Calculated properties

[HSE06-D3(BJ)//r2SCAN+rVV10] amorphous SiO2 film surface with an areal OH density of 4.1/nm², reaction [C6H5O3P]H* + HfCl4 → [C6H5O3P]HfCl3* + HCl at a full inhibitor layer of phenylphosphonic acid (bound by PhPO3H2 + OH* → PC6H6O3* + H2O; 3.4 per nm²), 1.45 nm² supercell (remark: not checked against measurements; a chelated product may be lower; one patch of a glass that a learned potential made; the slab has a lower form): ΔE_rxn (separated reactants → separated products) = 0.19 eV
[optB88-vdW//r2SCAN+rVV10] disordered RuO2/Ru(0001) with 3.8 OH nm⁻², a stand-in for ruthenium's native oxide, reaction AlMe2(OiPr) → C5H12AlO* + H* (by C-H scission; AlMe2(OiPr) = isopropoxodimethylaluminium), 1.57 nm² supercell (remark: not checked against measurements; a structure isn't fully relaxed; its electronic state is in doubt; one patch of a glass that a learned potential made; other bonds change too; the reference surface relaxed to a lower form): reaction energy before product desorption, relative to the separated reactants = -2.38 eV
[ωB97M-V//r2SCAN+rVV10] amorphous Si3N4 with 4.3 NH2 and 4.3 NH per nm², reaction N-H* + NiCp2 → N-Ni(C5H5)* + CpH (NiCp2 = bis(cyclopentadienyl)nickel), 1.16 nm² cell (remark: not checked against measurements; its edge-sharing tetrahedra may be unusually reactive; one patch of a glass that a learned potential made; the slab has a lower form): reaction energy before product desorption, relative to the separated reactants = 0.38 eV, ΔE_rxn (separated reactants → separated products) = 0.75 eV, ΔE_rxn (separated reactants → separated products, surface annealed) = 0.47 eV, reaction energy for desorption of the gaseous product = 0.37 eV
[ωB97M-V//r2SCAN+rVV10] OH-terminated hexagonal La2O3(0001) at a coverage of 10.0 OH nm⁻², reaction [C6H6N]* + HfCl4 → Cl* + [C6H6N]HfCl3 at a full inhibitor layer of aniline (bound by aniline + OH* → C6H6N* + H2O; 3.3 per nm²), 1.20 nm² supercell (remark: not checked against measurements; other bonds change too; the slab has a lower form; the surface has many forms, and lower ones may exist): ΔE_rxn (separated reactants → separated products) = 0.17 eV
[HSE06-D3(BJ)//r2SCAN+rVV10] amorphous HfO2 bearing 6.7 fluorine atoms per square nanometer, reaction F* + MoOCl4 → Cl* + MoOFCl3, 1.19 nm² supercell (remark: not checked against measurements; one patch of a glass that a learned potential made; the slab has a lower form): reaction energy before product desorption, relative to the separated reactants = -1.54 eV, ΔE_rxn (separated reactants → separated products) = 0.14 eV, reaction energy for desorption of the gaseous product = 1.68 eV
[RPBE//r2SCAN+rVV10] clean Cu(100) surface, reaction RuO4 → RuO3* + O*, 1.01 nm² supercell (remark: not checked against measurements; the path was followed in a higher electronic state): energy change from isolated reactants to adsorbed products, surface annealed = -1.79 eV
[r2SCAN+rVV10] hydroxylated m-ZrO2(-111) surface (4.5 bridging OH/nm²), reaction O-H* + Ru(cymene)(chd) → O-Ru(cymene)(chd·H)* (Ru(cymene)(chd) = (1,3-cyclohexadiene)(p-cymene)ruthenium), 1.33 nm² supercell (remark: not checked against measurements): reaction energy before product desorption, relative to the separated reactants = -0.26 eV
[r2SCAN+rVV10] Mo(110) with a (2×1) array of threefold-coordinated O adatoms at a coverage of 0.5 ML, reaction MoCl5 → MoCl4* + Cl* at a full inhibitor layer of butanethiol (bound by BuSH → C4H9S* + ½ H2; 5.0 per nm²), less one molecule per cell,, 1.82 nm² supercell (remark: not checked against measurements; a product has no bond to the surface, and might desorb; the reference layer relaxed to a lower form): reaction energy before product desorption, relative to the separated reactants = -1.75 eV